Calculated properties

- substitutional N at the O site in low-density amorphous InGaZnO4 (ρ = 4.75 g/cm³), net defect charge -1, nitrogen as nitride, bound to gallium at 1.85 Å and to three zinc atoms at 1.90, 1.92 and 1.95 Å: r2SCAN meta-GGA (remark: a learned potential made the glass) ω_max of the defect (harmonic, host fixed) 717 1/cm, Bader charge of that N -1.55 e
- Cl-doped amorphous In-Zn-O (one Cl_O, In:Zn = 1:2), charge +1, as a chloride ion, with Cl bonded to Zn at 2.32 Å, Zn at 2.32 Å, Zn at 2.62 Å, In at 2.86 Å: r2SCAN meta-GGA (remark: a learned potential made the glass) ω_max of the defect (harmonic, host fixed) 258 1/cm, Bader charge of that Cl -0.64 e
- N on O's site in amorphous In-Ga-Zn oxide (In:Ga:Zn = 3:1:1), charge -1, as a nitride ion, with N bonded to Ga at 2.07 Å, In at 2.17 Å, In at 2.29 Å, In at 2.30 Å, In at 2.44 Å: r2SCAN meta-GGA (remark: a learned potential made the glass) ω_max of the defect (harmonic, host fixed) 544 1/cm, Bader charge of that N -1.58 e
- Cl occupying the oxygen site in amorphous 3:2:1 In-Ga-Zn oxide, charge -1, as a chloride ion, with two electrons trapped near it, with Cl bonded to Ga at 2.32 Å, Ga at 2.61 Å, In at 2.65 Å, In at 2.93 Å: r2SCAN meta-GGA (remark: a learned potential made the glass) ω_max of the defect (harmonic, host fixed) 264 1/cm, Bader charge of that Cl -0.67 e